Task: estimate the r²SCAN result for SiS<sub>4</sub>O<sub>14</sub> [P2<sub>1</sub>/c].
Answer: volume 17 Å³/atom